[DFT (PBEsol)] orthorhombic Pt5Ga3 (space group Cmmm, no. 65), substitutional Zn on the Ga site (ZnGa) (next to 2 Ga and 10 Pt), on 1 of 12 sublattice sites: energy of substitution = -0.1 eV
[r²SCAN+D3(BJ)+SOC] cubic HgReO3 (space group Pm-3m, no. 221), substitutional In on the Re site (InRe), on 1 of 8 sublattice sites (remark: doubtful: it includes the strain energy of another functional's geometry): energy of substitution = -0.3 eV
[DFT (PBEsol)] trigonal CdZn2O3 (space group P3m1, no. 156), substitutional Ga on the Cd site (GaCd) (site 2 of 2), on 1 of 6 sublattice sites (remark: doubtful): energy of substitution = -2.8 eV
[MACE-MPA-0 (machine-learned potential)] tetragonal Mg2Al5 (space group I4/mmm, no. 139), substitutional Cd on the Mg site (CdMg), on 1 of 10 sublattice sites: energy of substitution = 0.2 eV
[PBE+D3(BJ)] trigonal ordered WS1.5Se0.5 (space group P3m1, no. 156), substitutional As on the S site (AsS) (site 3 of 3), on 1 of 12 sublattice sites: energy of substitution = 2.1 eV
[PET-OMat-S (machine-learned potential)] vacancy-ordered double perovskite cesium hexachlorotellurate(IV), substitutional In on the Te site (InTe), on 1 of 4 sublattice sites: energy of substitution = -1.3 eV
[DFT (PBE)] rhombohedral YSc2In2N5 (space group R-3m, no. 166), substitutional Al on the In site (AlIn), on 1 of 6 sublattice sites: energy of substitution = -2.1 eV
[DFT (PBEsol)] PtCuAl4 (space group R-3m), Cd substituting for Al (4-fold site), 1 in 16: energy of substitution = 1.2 eV
[PET-OMat-S (machine-learned potential)] cubic metallic silver (space group Fm-3m, no. 225), Li substitutional (LiAg), on 1 of 27 sublattice sites: energy of substitution = -0.6 eV
[DFT (PBEsol)] MgHg4Te5 (space group F222), In substituting for Hg (site 1 of 2), 1 in 12: energy of substitution = 0.1 eV
[DFT (PBEsol)] monoclinic ordered Hf0.5Ti0.5Si (space group P21/m, no. 11), substitutional As on the Si site (AsSi) (next to 4 Hf, 2 Si and 3 Ti), on 1 of 16 sublattice sites (remark: doubtful: it includes the strain energy of another functional's geometry): energy of substitution = 0.5 eV
[AM05] tetragonal chromium disilicide (space group I4/mmm, no. 139), substitutional Ta on the Cr site (TaCr), on 1 of 9 sublattice sites (remark: doubtful: it includes the strain energy of another functional's geometry): energy of substitution = 0.8 eV
[DFT (PBE)] wurtzite CdS (space group P63mc), Mg substituting for Cd, 1 in 18: energy of substitution = -1.5 eV
[SevenNet-l3i5 (machine-learned potential)] tetragonal RhCuAl4 (space group I422, no. 97), substitutional Zn on the Al site (ZnAl), on 1 of 16 sublattice sites: energy of substitution = 0.3 eV
[optB88-vdW] 4H-stannic sulfide (space group P63mc, no. 186), substitutional Cl on the S site (ClS) (site 2 of 2), on 1 of 16 sublattice sites (remark: doubtful: it includes the strain energy of another functional's geometry): energy of substitution = -0.6 eV
[SevenNet-0 (machine-learned potential)] B20 cobalt monosilicide (space group P213, no. 198), substitutional In on the Si site (InSi), on 1 of 16 sublattice sites: energy of substitution = 2.3 eV
[PET-OMat-S (machine-learned potential)] trigonal Hf2NbCN2 (space group P3m1, no. 156), substitutional Zr on the Hf site (ZrHf) (next to 6 N), on 1 of 8 sublattice sites: energy of substitution = 0.1 eV
[vdW-DF-cx] tetragonal Ti2HfCN2 (space group I4/mmm, no. 139), substitutional Se on the C site (SeC), on 1 of 5 sublattice sites (remark: doubtful: it includes the strain energy of another functional's geometry): energy of substitution = 3.7 eV
[rVV10] tetragonal Ti2CTe2 (space group I4/mmm, no. 139), substitutional As on the Te site (AsTe), on 1 of 10 sublattice sites: energy of substitution = 0.4 eV
[MACE-MPA-0 (machine-learned potential)] orthorhombic osmium diantimonide (space group Pnnm, no. 58), substitutional Nb on the Os site (NbOs), on 1 of 8 sublattice sites: energy of substitution = -0.2 eV
[PET-MAD-S 1.6+D3(BJ) (machine-learned potential)] zinc-blende gallium(III) antimonide, substitutional Cd on the Ga site (CdGa), on 1 of 16 sublattice sites: energy of substitution = 0.5 eV
[MACE-MPA-0 (machine-learned potential)] orthorhombic TiW (space group Cmmm, no. 65), substitutional Sc on the Ti site (ScTi), on 1 of 16 sublattice sites: energy of substitution = 0.9 eV
[PBE+D3] orthorhombic BaSrF2Cl2 (space group Imma, no. 74), substitutional I on the Cl site (ICl) (9-fold site), on 1 of 8 sublattice sites (remark: doubtful: it includes the strain energy of another functional's geometry): energy of substitution = 1.4 eV
[r2SCAN meta-GGA] monoclinic HfZrTi2S8 (space group Pm, no. 6), substitutional Cu on the Ti site (CuTi) (site 1 of 2), on 1 of 4 sublattice sites (remark: doubtful: it includes the strain energy of another functional's geometry): energy of substitution = 5.5 eV
[SevenNet-l3i5 (machine-learned potential)] trigonal In3Ga3P4As2 (space group P3m1, no. 156), substitutional Se on the As site (SeAs) (next to 4 In), on 1 of 6 sublattice sites: energy of substitution = -0.6 eV
[PET-OMAD-S (machine-learned potential)] rhombohedral K4PCl (space group R-3m, no. 166), substitutional S on the P site (SP), on 1 of 4 sublattice sites: energy of substitution = -2.4 eV
[MACE-MPA-0 (machine-learned potential)] β-trisilicon tetranitride, substitutional C on the N site (CN) (site 2 of 2), on 1 of 16 sublattice sites: energy of substitution = 2.8 eV
[PBEsol+D3(BJ)] trigonal ordered InSe0.75S0.25 (space group P3m1, no. 156), substitutional Zn on the In site (ZnIn) (site 3 of 4), on 1 of 16 sublattice sites (remark: doubtful: it includes the strain energy of another functional's geometry): energy of substitution = 0.7 eV
[r²SCAN+rVV10] C15 NbCr2, substitutional Ti on the Cr site (TiCr), on 1 of 16 sublattice sites: energy of substitution = -0.3 eV
[PET-OMat-S (machine-learned potential)] monoclinic Al7P3As4 (space group C2, no. 5), substitutional Ge on the Al site (GeAl) (site 2 of 4), on 1 of 14 sublattice sites: energy of substitution = 1.5 eV
[r2SCAN meta-GGA] LiNbO3-type lithium metatantalate, substitutional Pb on the Li site (PbLi), on 1 of 8 sublattice sites: energy of substitution = 5.3 eV
[WC] orthorhombic indium monoantimonide (space group Cmcm, no. 63), substitutional Sn on the In site (SnIn) (next to 6 Sb), on 1 of 12 sublattice sites (remark: doubtful: it includes the strain energy of another functional's geometry): energy of substitution = 0.0 eV